First-principles data

r2SCAN+rVV10 run on monolayer TiOBr₂ in the NbOI₂ structure, relaxed from a polar start (remark: not checked against measurements) finished: shortest Ti–O bond length for 6-coordinate Ti = 1.69 Å, largest Ti-O separation within the 6-atom coordination shell of Ti = 2.06 Å, Ti–Br distance at Ti with 6 neighbours = 2.58 Å
RPBE on rescaled r2SCAN geometries run on single H atom inserted into amorphous W₂C, mean over cells, most stable site half filled in equilibrium with ideal H2 gas (remark: not checked against measurements; a learned potential made the glass) finished: decadic logarithm of the 25 °C gas pressure in bars = 10.1, decadic logarithm of the 100 °C gas pressure in bars = 9.5, decadic logarithm of the 400 °C gas pressure in bars = 8.4
rev-vdW-DF2//r2SCAN+rVV10 run on Ge(100)-(2×1), with one Br on each dimer atom, etch step (*Ge)2GeBr2 + HBr(g) → (*Ge)GeBr3 + *GeH (HBr breaking the Ge-Ge back bond; once the site has reacted with 1 HBr), 1.28 nm² cell (remark: not checked against measurements; includes the strain of a crowded layer) finished: E_ads = E(surface + reactant) − E(surface) − E(reactant) = -0.23 eV, energy change on forming the product from the separated reactants = -0.12 eV
optB88-vdW on rev-vdW-DF2 geometries run on bare ZrN(100), ordered monolayer of the amine C18H39N (R-NH2 → RNH2*, R = octadecyl), 3.18 molecules per nm², 1 per cell (remark: not checked against measurements) finished: SAM formation energy per molecule vs the unfunctionalized surface and gas-phase precursor (negative if exothermic) = -3.11 eV
r2SCAN on r2SCAN+rVV10 geometries run on (101) surface of α-cristobalite SiO₂ bearing 2.4 trimethylsiloxy and 2.4 OH groups per square nanometer, C atom (in C2H2; bonded to H and C, and to Si of the surface) of reacted C2H2 (turned into C3H5 (with CH3 from the slab, on Si)), coverage 0.61 per nm² (remark: one of several forms of this termination; other products may be lower) finished: atoms-in-molecules (AIM) charge on C in the ground state = -0.65 e, C Bader charge (core-hole state, incl. hole charge) = -1.48 e, core-hole-induced increase in the adsorbate's Bader electron count (overestimates CT) = 0.45
HSE06 + transition-state theory with r2SCAN prefactors run on interstitial H in amorphous In-Ga-Sn-O with an In:Ga:Sn atomic ratio of 4:1:1, 155-atom sample no. 1 (remark: a learned potential made the glass; the activation energy is too high, to judge by measurements on In-Ga-Zn oxides) finished: log10 of the pre-exponential factor of the diffusion coefficient in cm²/s, q = +1, from 100 to 400 °C = -1.7
rev-vdW-DF2 run on the reaction CH3C(CH)NH2* → CH3C(C)NH2* + H* on Pt(111) finished: C-H separation at the saddle point for the dissociating bond = 1.41 Å, imaginary frequency of the transition state (magnitude, rigid slab) = 547 1/cm, Bader charge on the adsorbate in the transition state (net) = 0.21 e, E_ZPE(TS) − E_ZPE(IS) = -0.15 eV
r2SCAN+rVV10 on rescaled rev-vdW-DF2 geometries run on Sb in place of one Al atom 2.9 Å below the Al-terminated NiAl(100) surface (remark: the same calculation in rev-vdW-DF2 missed its lab check on pure metals; the clean slab may be magnetic) finished: substitution energy of Sb for Al (Sb referenced to gas-phase SbH₃ minus 3/2 H₂, Al to solid Al) = 0.91 eV
r2SCAN run on cubic Y2O3 (Ia-3), Si on Y's site next to Si on Y's site, charge +2, C1 symmetry, atom: one of the defect's two Si, with 4 O as neighbours finished: maximum eigenvalue of the atom's 3×3 on-site Hessian block (all other atoms frozen) = 37.4 eV/Å², self-force constant along the middle principal axis with the rest of the lattice frozen = 36.4 eV/Å², minimum principal value of the onsite force-constant tensor Φii (all other atoms clamped) = 32.0 eV/Å²
r2SCAN ΔSCF on r2SCAN+rVV10 geometries run on bare monoclinic ZrO2(-111), surface Zr atom (bonded to 6 O, and to N of the adsorbate; 1.3 Å below the adsorbate-free surface's top heavy atom) beside intact adsorbed SiH2(NEt2)2, coverage 0.75 per nm² (remark: its lab check passed, but had no case like this; less sure for a transition metal in a compound) finished: zirconium 3d5/2 core-electron binding energy shift (ΔCEBE) from the same level in the substrate = 0.15 eV, initial-state contribution to the substrate-referenced zirconium 3d5/2 binding-energy shift = 0.19 eV, Zr 3d5/2 XPS shift due to final-state effects, measured from the substrate's own peak = -0.04 eV
RPBE on r2SCAN geometries run on Os (P63/mmc), Sc on Os's site (remark: not checked against measurements) finished: dissolution energy of Sc, referenced to bulk Sc = 0.03 eV
r2SCAN run on amorphous In-Ga-Zn oxide (In:Ga:Zn = 1:3:2), O atom (bonded to 1 In, 1 Ga and 2 Zn; 3.03 Å from the defect) at an O vacancy (charge 0; the missing O was bonded to 1 In, 1 Ga and 2 Zn; nearest metals In at 1.5 Å, Zn at 1.8 Å, Ga at 2.0 Å, Zn at 2.5 Å and Ga at 3.6 Å) (remark: such values missed their lab check; a learned potential made the glass) finished: oxygen-17 quadrupolar coupling C_Q = 2.72 MHz, asymmetry parameter of the nuclear quadrupole interaction = 0.64
PW6B95-D3(BJ)//ωB97X-D3(BJ) run on protolytic elimination of HBr from WBr₂F₃ + HF to form WBrF₄ in the gas phase (remark: the same calculation in ωB97M-V missed its lab check on transition metals' reaction enthalpies; strong spin-orbit coupling is left out) finished: enthalpy of reaction at 298 K = -3.0 kJ mol⁻¹
B3LYP-D4/C-PCM run on the second transition state in the aqueous cleavage of the In-N bond of In(OH)F(H2O)-NHIn(OH)2(H2O) (a cluster model of InN) by HF with H3O⁺, 3 further explicit waters, etchant at 1 mol/L, its parts already together, a path on which the metal first binds the new group; at this point: In-O forms, In-N breaks and H transfer finished: distance between the central In and the leaving N = 2.823 Å, abs(ν_imag) = 173 1/cm, forming In–O bond distance = 2.322 Å, angle θ between the incipient bond and the bond to the leaving group (LG) = 63 degrees
r2SCAN with a full core hole run on amorphous oxide of Ga and Zn in the atomic ratio 2:1, O atom (neighbours Ga at 1.84 Å (which has 4 O), Ga at 1.86 Å (4 O), Zn at 1.91 Å (4 O)), defect-free, quenched sample 1, 1 eV broadening, energy scale calibrated to ZnO's measured peak (remark: not checked against measurements; a learned potential made the glass) finished: absorption cross-section at the only O K-edge peak = 1.25 Mb
PBEsol on r2SCAN+rVV10 geometries run on Pca2_1 HfO₂ (011) slab in vacuum (8 cation layers), polar axis c, 1×2 cell, with 1 × (OH⁻ added on the positive face and H⁺ added on the negative face) per 74 Å² cell (remark: not checked against measurements; includes the effect of the field from its faces' net charge; the bare film is only metastable) finished: reaction energy relative to the bare film per pair of charges added to the surfaces, with uptake of H₂O (negative if favorable) = -3.211 eV
r2SCAN run on rock salt Al0.75Sc0.25N with As on 2.08% of the anion sites, stress-free, one quasi-random Al36Sc12N47As cell (remark: the same calculation in r2SCAN+rVV10 missed its lab check) finished: E − Ewz = 269.6 meV per formula unit
LAK on r2SCAN geometries run on amorphous oxide of In and Zn in the atomic ratio 1:2, Zn atom (bonded to 4 O; 3.17 Å from the defect) at interstitial H (charge -1; as H on metal; nearest metals Zn at 1.9 Å, In at 1.9 Å, Zn at 1.9 Å, Zn at 3.2 Å and Zn at 3.2 Å) (remark: such values missed their lab check; a learned potential made the glass; usually not the lowest form at this charge; includes a lasting rearrangement of the glass) finished: zinc-67 quadrupolar coupling C_Q = 19.5 MHz
r2SCAN run on amorphous In-Ga-Zn-O (In:Ga:Zn = 3:1:1), O atom (bonded to 3 In and 1 Zn; 3.03 Å from the defect) at an O vacancy holding two H (charge 0; as two H on metals; the missing O was bonded to 3 In and 1 Zn; nearest metals In at 2.1 Å, In at 2.1 Å, Zn at 2.3 Å, In at 2.5 Å and Zn at 2.9 Å) (remark: such values missed their lab check; a learned potential made the glass) finished: oxygen-17 quadrupolar coupling C_Q = 2.63 MHz, asymmetry parameter of the nuclear quadrupole interaction = 0.36
HSE06 run on cubic GaAs, pair made of a Si substitutional on Ga and an As vacancy defect (SiGa–VAs), charge +1, spin 1/2, about Cs symmetry, nucleus: As with 1 Si at 2.39 Å and 3 Ga at 2.48 to 2.49 Å, 2.39 Å from the atom with the most spin, mean of 2 alike (remark: this charge is never the stable one) finished: ⁷⁵As nuclear quadrupole coupling constant = 61.0 MHz, nuclear quadrupole coupling asymmetry η = 0.31, Voronoi spin population of the atom = 0.053 electrons, s-orbital spin population in the atom's PAW sphere = 0.002 electrons, Np↑ − Np↓ in the atom's PAW sphere = 0.024 electrons, d-orbital spin population in the atom's PAW sphere = 0.002 electrons
RPBE//rev-vdW-DF2 run on reaction 3 Zn(C2H5)2(g) + MoOCl3(g) → Mo(s) + 3 Zn(C2H5)Cl(g) + 5/2 C2H4(g) + CO(g) + 5/2 H2(g) (remark: this method missed its lab check, putting depositions too far uphill) finished: E_elec(products) − E_elec(reactants) = 1.54 eV, free energy of reaction, ΔGr, at 200 °C and a partial pressure of 1 bar for each gas = -2.12 eV, free energy of reaction, ΔGr, at 300 °C and a partial pressure of 1 bar for each gas = -2.75 eV, free energy of reaction, ΔGr, at 400 °C and a partial pressure of 1 bar for each gas = -3.38 eV
r2SCAN+rVV10 run on β-Si3N4(0001) with 6.0 NH2 and 6.0 NH per nm², etch step (*N)2(*NH)SiF + HBr(g) → (*N)2SiBrF···*NH2 (HBr adding across the Si-N back bond (to *NH)), 1.50 nm² cell (remark: a proton is already shared or passed in the adsorbed state) finished: zero-point correction to the adsorption energy before reaction = 0.17 eV
HSE06 run on Cl_O in low-density a-InGaZnO₄ (5.53 g/cm³), at an O site originally bonded to In at 2.14 Å, In at 2.18 Å, In at 2.25 Å, In at 2.26 Å, Fermi level at the conduction band minimum, against ½Cl2 and ½O2 (remark: a learned potential made the glass; not checked against measurements; one site in one model) finished: formation energy of the defect in the +1 charge state = 0.55 eV
r2SCAN run on Ga on Si's site near the interface of SiO2 on the polar faces of Al0.25Ga0.75N, 3.7 Å into the amorphous SiO2 from interface 1, the metal face, (0001), of Al0.25Ga0.75N against SiO2, at a site bonded to 4 O, Fermi level at the VBM of Al0.25Ga0.75N, against α-Ga and Si (remark: one site in one model; not checked against measurements) finished: formation energy, charge state -1 = 5.22 eV